Q: What does HSE06 give for the hafnium-vacancy pair (Hf_Si–V_O) in low quartz (SiO2) (charge +1, spin 1/2, about C1 symmetry, nucleus: O with 1 Si at 1.62 Å and 1 Hf at 1.88 Å, 4.02 Å from the atom with the most spin) (remark: this charge is never the stable one)?
A: The ¹⁷O isotropic hyperfine coupling constant is -3.44 MHz, the uniaxial hyperfine constant b of the oxygen-17 nucleus (A∥ = a + 2b) is -0.49 MHz, the ¹⁷O quadrupole coupling constant is -3.17 MHz, the η_Q is 0.36, the net spin within the atom's Voronoi cell is 0.002 electrons and the site-projected net spin of p character (PAW sphere) is -0.002 electrons.